Computed values

ordered InP0.375As0.625 (space group R3m), neutral V(In) (site 5 of 8), 48-atom simulation cell, with respect to the elemental phases
functional: PBEsol
remark: doubtful
E_form: 3.42 eV

PtGaSi (space group F-43m), neutral Si(Ga), 48-atom simulation cell, with respect to the elemental phases
functional: MS-PBEl
remark: doubtful: it includes the strain energy of another functional's geometry
E_form: 0.10 eV

MnCr2GeS6 (space group R3), neutral H(i), 30-atom simulation cell, with respect to the elemental phases
functional: LDA
remark: doubtful: it includes the strain energy of another functional's geometry
E_form: -0.39 eV

La2Au3Al4Ge (space group P-4m2), neutral La(i), 30-atom simulation cell, with respect to the elemental phases
functional: r2SCAN
E_form: 3.39 eV